{"compound": "tetragonal ReWTa₄", "space_group": "P4/mmm", "method": "DFT-HSE06", "average volume per atom [A^3/atom]": 17.0}
{"compound": "trigonal ordered Cd₀.₅Hg₀.₅Se₀.₂₅Te₀.₇₅", "space_group": "P3m1", "method": "MACE-MPA-0 (machine-learned potential)", "C44 [GPa]": 10.41, "ν (Hill average)": 0.343, "polycrystalline longitudinal sound velocity [km s⁻¹]": 2.828, "polycrystalline shear wave velocity [km s⁻¹]": 1.383, "θ_D from the mean sound velocity [K]": 140.8}
{"compound": "LuZn", "space_group": "Pm-3m", "system": "on the lattice of ScZn", "method": "DFT (LDA)", "theoretical band gap [eV]": 0.00}
{"compound": "orthorhombic Al₂Ti", "space_group": "Cmcm", "system": "on the lattice of MoAl2", "method": "DFT-r2SCAN", "theoretical band gap [eV]": 0.00}
{"compound": "rhombohedral MgBa₂B₂O₆", "space_group": "R3̄m", "method": "DFT-r2SCAN", "average ε_∞": 3.275, "long-wavelength index of refraction (isotropic average)": 1.810, "refractive index difference n_e − n_o": -0.117}
{"compound": "CoNi5", "space_group": "P4/mmm", "system": "+1.6% uniaxial strain along [110], other dimensions held", "method": "HSE03", "remark": "doubtful: the cell isn't fully relaxed", "theoretical band gap [eV]": 0.00}
{"compound": "Au3Cu5", "space_group": "Cmmm", "system": "at 9 GPa", "method": "PET-MAD-S 1.6 (machine-learned potential)", "remark": "without LO-TO splitting", "highest optical phonon frequency at Γ [cm⁻¹]": 231}
{"compound": "tetragonal GaIn₂F₅", "space_group": "I4mm", "system": "+2% uniaxial strain along [110], other dimensions held", "method": "r2SCAN+rVV10", "remark": "without LO-TO splitting", "highest optical phonon frequency at Γ [cm⁻¹]": 590}
{"compound": "Heusler YCu2In", "space_group": "Fm-3m", "method": "DFT (LDA)", "average DOS within approximately ±0.2 eV of the Fermi level [states/eV per atom]": 0.331, "average Fermi velocity [10⁵ m/s]": 6.865}
{"compound": "orthorhombic Cu₄CdLi₅", "space_group": "Cmmm", "method": "PET-OMat-S (machine-learned potential)", "remark": "without LO-TO splitting", "highest optical phonon frequency at Γ [cm⁻¹]": 431}
{"compound": "monoclinic Nb₂GaCrO₈", "space_group": "C2/m", "method": "DFT-r2SCAN", "magnetic moment per atom [Bohr magnetons per atom]": 0.25}
{"compound": "InSiTe3", "space_group": "P-31m", "system": "-1.6% uniaxial strain along [1-100]", "method": "MACE-MPA-0+D3(BJ) (machine-learned potential)", "frequency of the lowest Γ-point optical mode (negative values denote imaginary frequencies) [cm⁻¹]": 33.10}
{"compound": "orthorhombic CuIrLaCa", "space_group": "Amm2", "method": "BLYP", "average volume per atom [A^3/atom]": 24.6}
{"compound": "tetragonal TaSr₂O₄", "space_group": "I4/mmm", "system": "at 2 GPa", "method": "DFT (LDA)", "average volume per atom [A^3/atom]": 13.9}
{"compound": "Cd4ZnSTe4", "space_group": "R3m", "method": "r2SCAN0", "theoretical minimum direct band gap [eV]": 2.076}
{"compound": "monoclinic Ag₂NiY₃", "space_group": "C2/m", "method": "AM05", "average DOS within approximately ±0.4 eV of the Fermi level [states/eV per atom]": 0.750}